First-principles data

Task: estimate the r²SCAN result for NbCd3 (Pm-3m).
Answer: DOS within ~0.2 eV of EF 0.417 states/eV per atom and average vF 4.863 10⁵ m/s

Q: What does HSE06 give for Ba2Au3Pb (Pmm2) (at the lattice parameters of Ba2Au3Ge)?
A: The DOS within ~0.2 eV of EF is 0.406 states/eV per atom.

Q: What does rMS-RPBEl give for Sr2Zn4AlInSi2 (C2)?
A: The DOS within ~0.2 eV of EF is 0.223 states/eV per atom.

Task: estimate the rev-vdW-DF2 result for Rb2PdF5 (P4/mmm) ((100) in-plane biaxial strain of +1.2%).
Answer: DOS within ~0.2 eV of EF 0.072 states/eV per atom, E_strain 1.425 meV atom⁻¹ and average in-plane stress (σxx + σyy)/2 (tensile > 0) 0.942 GPa

Q: What does rVV10 give for TiSn2Se6 (C2/m) (-1.2% [010] uniaxial strain)?
A: The DOS within ~0.2 eV of EF is 0.378 states/eV per atom, the E_strain is 0.927 meV atom⁻¹ and the uniaxial normal stress (compression negative) is -0.709 GPa.

Task: estimate the PBEsol result for Zn2CoNi (C2/m).
Answer: DOS within ~0.2 eV of EF 0.731 states/eV per atom, average vF 3.329 10⁵ m/s, spin polarisation of the electronic states near the Fermi level -34.71 %, G_VRH 60.41 GPa, E_VRH 161.5 GPa and maximum local spin moment 1.206 Bohr magnetons

Task: estimate the r²SCAN+rVV10 result for Ba2AgCuS4 (P4/mmm).
Answer: DOS within ~0.2 eV of EF 0.337 states/eV per atom

Q: What does PBEsol+SOC give for GeSiCSn (P3m1) (pressure: 10 GPa)?
A: The DOS within ~0.2 eV of EF is 0.063 states/eV per atom.